[r2SCAN on r2SCAN+rVV10 geometries] bare NiSi(010), in the setting Pnma, whose b is the shortest axis, Ge atom (in Cl2Ge; bonded to 2 Cl, and to Ni of the surface) of reacted GeCl4 (split into Cl3Ge (on Ni and Si) and Cl (on Si)), coverage 0.89 per nm² (remark: the thin slab distorts; the surface is metastable, as it has a lower form; other products may be lower): ground-state partial charge on Ge from Bader analysis = 1.03 e, Bader atomic charge q(Ge) in the core-hole final state, hole charge counted = 0.85 e, gain in QTAIM electron population of the adsorbate due to the core hole (exaggerates the charge transfer) = 1.03